compound, case, theory, remark, "Ga 2p initial-state CLS (binding-energy scale, perfect-crystal reference) of one atom at a distance of 1.2 Å from the defect centre [eV]", "initial-state Ga 2p core-level binding-energy shift relative to the perfect crystal, averaged over 3 atoms 2.3 Å from the defect center [eV]", "Ga 2p initial-state CLS (binding-energy scale, perfect-crystal reference) of one atom at a distance of 3.6 Å from the defect centre [eV]", "initial-state Ga 2p core-level binding-energy shift relative to the perfect crystal, averaged over 3 atoms 3.8 Å from the defect center [eV]"
zincblende GaAs, "lithium-gallium pair (Li_i–Ga_As), charge state -1", r²SCAN, "such values missed their lab check, which had only other elements; one k-point can split like atoms by about 0.3 eV", -2.17, -0.84, -0.93, -0.09